Calculated properties

- KTlCl2 (space group Fm-3m): hybrid DFT (HSE06) computed least direct gap 5.26 eV
- tetragonal silver beryllium indium telluride (AgBe2InTe4) (space group I-4): PBEsol, harmonic lowest optical phonon at Γ (negative if imaginary) by PBEsol 47 cm⁻¹, highest phonon at Γ without the LO shift by PBEsol 466 cm⁻¹, lowest phonon among the waves that double the cell (negative if imaginary) by PBEsol 38 cm⁻¹, most imaginary phonon (negative, or 0 if there is none) by PBEsol 0 cm⁻¹, highest phonon by PBEsol 470 cm⁻¹, mean phonon frequency by PBEsol 187 cm⁻¹
- cubic perovskite SrPdH$_{3}$, at: R: r2SCAN, harmonic lowest optical phonon at Γ (negative if imaginary) by r2SCAN 130 cm⁻¹, highest phonon at Γ without the LO shift by r2SCAN 1034 cm⁻¹, lowest phonon among the waves that double the cell (negative if imaginary) by r2SCAN 93 cm⁻¹, most imaginary phonon (negative, or 0 if there is none) by r2SCAN 0 cm⁻¹, top of the phonon spectrum by r2SCAN 1057 cm⁻¹, mean phonon frequency by r2SCAN 543 cm⁻¹
- Cd$_{2}$WO$_{4}$F$_{2}$ (space group No. 42): r2SCAN+rVV10 density 6.93 g/cm³, cohesive energy 4.75 eV/atom
- NaVSb$_{2}$ (space group No. 187): r2SCAN+rVV10 energy of formation -0.3 eV/atom
- Li$_{2}$SiS$_{3}$ (space group No. 44): DFT (r2SCAN) net moment 0.0 μB/atom
- Rb$_{2}$TlI$_{3}$ (space group No. 164): DFT (r2SCAN) density 5.04 g/cm³, energy above competing phases 28 meV/atom, cohesive energy 2.60 eV/atom
- RbZr$_{3}$C$_{2}$O$_{2}$ (space group No. 156), wavelength: 633, thickness: 10: PBEsol, from the optical spectrum plasma energy of the free electrons 3.68 eV